Calculated properties

B incorporated on the C sublattice paired with Mg incorporated on the Si sublattice in 4H-SiC (P6<sub>3</sub>mc) (4H polytype, charge 0, spin 1/2, on the hexagonal site of Si and the quasi-cubic site of C, about C1 symmetry, nucleus: Si with 4 C at 1.86 to 1.89 Å, 1.86 Å from the atom with the most spin, the lower in isotropic coupling's size of 2 such) was studied in PBEsol on HSE06 geometries (remark: this charge is never the stable one), where its N↑ − N↓ in the atom's Voronoi cell equals 0.006 electrons.

Within DD-PBE0 on HSE06 geometries, In incorporated on the Hf sublattice paired with Sn incorporated on the Hf sublattice in monoclinic HfO<sub>2</sub> (charge 0, spin 1/2, about C1 symmetry, nucleus: Hf with 7 O at 2.04 to 2.22 Å, 2.22 Å from the atom with the most spin) (remark: a lower, rearranged state exists) is found to have a N↑ − N↓ in the atom's Voronoi cell of -0.012 electrons.